First-principles data

trigonal tantalum vanadium bromide TaVBr6 in P-31m, no. 162 by r2SCAN+U+rVV10 shifted to the HSE06 gap -> refractive index at 589 nm (across c) 2.17, refractive index at 589 nm (along c) 2.66
hexagonal Fe in P63/mmc, no. 194 by r2SCAN meta-GGA -> states at the Fermi level 0.76 per eV per atom
rhombohedral Th3PN3 in R-3, no. 148 by r2SCAN meta-GGA -> electrons per atom (filled shells, Th 6d) 2.0, band centre from the valence band top (filled shells, Th 6d) -2.76 eV, electrons per atom (filled shells, Th 5f) 0.6, band centre from the valence band top (filled shells, Th 5f) -1.50 eV, electrons per atom (filled shells, P 3p) 3.9, band centre from the valence band top (filled shells, P 3p) -0.96 eV
Nb6VSn in Cmmm by r2SCAN meta-GGA -> electrons per atom (filled shells, Nb 4d) 4.3, band centre from the Fermi level (filled shells, Nb 4d) -1.80 eV, electrons per atom (filled shells, V 3d) 3.9, band centre from the Fermi level (filled shells, V 3d) -1.05 eV, electrons per atom (filled shells, Sn 5s) 1.2, band centre from the Fermi level (filled shells, Sn 5s) -8.45 eV
monoclinic potassium sodium lead fluoride K2NaPbF8 in P2/m, no. 10 by r2SCAN meta-GGA -> volume 16.1 Å³ per atom
PaF4 in P-421c by r2SCAN meta-GGA -> hole mass (in the ab plane) 6.3 m_e, hole mass (along c) 3.4 m_e
In2Sn2Se5 in C2/m, 119Sn Mössbauer spectrum by r2SCAN+rVV10 -> isomer shift against CaSnO3 or SnO2 (Sn) 3.67 mm/s, quadrupole splitting (Sn) -0.09 mm/s, field gradient Vzz (Sn) 1.12 ×10²¹ V/m², field gradient's asymmetry (Sn) 0.34
tetragonal intermetallic CaPd4Ga2 in P42/mnm, no. 136 by r2SCAN meta-GGA -> field gradient Vzz (Ca) 1.19 ×10²¹ V/m², field gradient's asymmetry (Ca) 0.35, quadrupole coupling size (Ca) 1.18 MHz, highest NQR line (Ca) 0.249 MHz, field gradient Vzz (Pd) -5.15 ×10²¹ V/m², field gradient's asymmetry (Pd) 0.35
triclinic titanium tantalum vanadium oxide TiTaV2O6 in P1, no. 1 by r2SCAN+U -> mean Bader basin volume (Ti) 8.3 Å³, mean Bader basin volume (Ta) 9.2 Å³, mean Bader basin volume (V) 9.5 Å³, mean Bader basin volume (O) 12.3 Å³
monoclinic K2SnP2O7 in P21/c, no. 14 by r2SCAN meta-GGA -> electrons per atom (filled shells, P 3p) 1.1, band centre from the valence band top (filled shells, P 3p) -5.58 eV, electrons per atom (filled shells, O 2p) 5.0, band centre from the valence band top (filled shells, O 2p) -3.25 eV
tetragonal intermetallic MnIr4Ga3 in I4/mmm, no. 139 by r2SCAN meta-GGA -> nearest neighbours (Ir–Ga) 2.59 Å, nearest neighbours (Mn–Ir) 2.64 Å
monoclinic C12H14BiBr5N2 in P21/c, no. 14 by r2SCAN+rVV10 -> nearest neighbours (H–C) 1.08 Å, nearest neighbours (N–C) 1.34 Å, nearest neighbours (C–C) 1.37 Å, nearest neighbours (H–Br) 2.59 Å, nearest neighbours (Bi–Br) 2.83 Å